DFT results

[r²SCAN ΔSCF on r²SCAN+rVV10 geometries] a-Al2O3 with OH coverage of 7.2 nm⁻², C atom (bonded to 2 H, C and P) of intact adsorbed BuPO3H2, 0.45 nm⁻² coverage (remark: not checked against measurements; one small patch, and a learned potential made the glass; the surface is metastable, as it has a lower form): core-level C 1s binding-energy shift (relative to C bonded to 2 H, C and P in gaseous BuPO3H2) = -0.16 eV, initial-state part of the C 1s shift (relative to C bonded to 2 H, C and P in gaseous BuPO3H2) = 0.52 eV, final-state (screening) part of the C 1s shift (relative to C bonded to 2 H, C and P in gaseous BuPO3H2) = -0.68 eV
[PW6B95-D3(BJ)//ωB97X-D3(BJ)] the gas-phase protolysis Ta(CH3)3Cl2 + HCOOH → Ta(HCOO)(CH3)3Cl + HCl (remark: the same calculation in ωB97M-V missed its lab check on activation energies; the saddle lies below the separated products): singlet TS enthalpy relative to isolated reactants (T = 298 K) = 2.1 kJ mol⁻¹
[PBEsol (partly with r²SCAN force constants) + T-matrix and Boltzmann transport] zinc-blende GeSi in F-43m, W on Ge's site, ordered model, charge -2, no free-carrier scattering, 1e20 defects/cm³ (remark: the same calculation in r2SCAN missed its lab check on dopants that give free carriers; from a small supercell, whose images affect the defect strongly; the real, disordered material conducts heat much less well): avg. phonon-defect scattering rate (ΔIFC only, f = 0.5 THz) = 0.032 ns⁻¹, avg. phonon-defect scattering rate (ΔIFC only, f = 1 THz) = 0.53 ns⁻¹, avg. phonon-defect scattering rate (ΔIFC only, f = 1.5 THz) = 3.1 ns⁻¹, avg. phonon-defect scattering rate (ΔIFC only, f = 2 THz) = 36 ns⁻¹, avg. phonon-defect scattering rate (ΔIFC only, f = 3 THz) = 73 ns⁻¹, avg. phonon-defect scattering rate (ΔIFC only, f = 4 THz) = 60 ns⁻¹
[rev-vdW-DF2//r²SCAN+rVV10] MoO2Cl2 adsorbed on Ge(100)-(2×1), with one SH and one H on each dimer, and every SH on the same side of the row, coverage 0.78 per nm², intact (remark: not checked against measurements): adsorption energy (negative if bound) = -0.54 eV
[PBE0-D3(BJ)//ωB97X-D3(BJ)] the gas-phase dissociative ionization e⁻ + Cu(acac)(thf) → Cu(acac)⁺ + THF + 2 e⁻, acac: acetylacetonato, thf: tetrahydrofuran (remark: not checked against measurements; the double hybrid and the other functionals disagree): thermochemical threshold Eth(0 K) = 8.34 eV
[harmonic transition-state theory on RPBE//rev-vdW-DF2] CHCCHCHCO* fragmentation step giving CHCHCCH* + CO* on an Pt(111) slab: log10(kf/s⁻¹) at 200 °C = 7.4, log10(kf/s⁻¹) at 300 °C = 8.5, log10(kf/s⁻¹) at 400 °C = 9.3, log10 of the reverse rate coefficient in s⁻¹ per surface site at 300 °C, for unit coverages of the reacting species = 4.0
[DD-r²SCAN] wurtzite AlN in P63mc, Zn on Al's site next to interstitial H, net spin 1 μB at charge -1 and 0 μB at charge -2 (remark: one charge is never the lowest (negative U); the pair isn't bound at some charges; such barriers missed their lab check, and real ones can be far lower): classical activation energy for electron capture at charge -1, from the CC diagram = 0.38 eV, nonradiative electron capture barrier in the Marcus approximation, charge state -1 before capture = 0.54 eV, Marcus hole-capture barrier, q = -2 = 0.59 eV
[DFT-HSE06] monoclinic hafnium oxide in P2_1/c, #14, Nb replacing Hf complexed with Lu replacing Hf (Nb_Hf–Lu_Hf), charge +1, spin 1/2, about C1 symmetry, nucleus: Hf with 7 O at 2.03 to 2.29 Å, 2.14 Å from the atom with the most spin: net spin within the atom's Voronoi cell = -0.014 electrons, l = 0 projected spin population in the atom's PAW sphere = -0.001 electrons, local p-channel spin population (PAW-sphere projection) = -0.001 electrons, atomic d spin population ρd (PAW sphere) = -0.014 electrons